crystal, space group, case, method, EA (semi-local DFT) [eV], semilocal IP [eV]
MgLi2B4C4, #15, (100) surface plane, r²SCAN+rVV10, 0.67, 1.96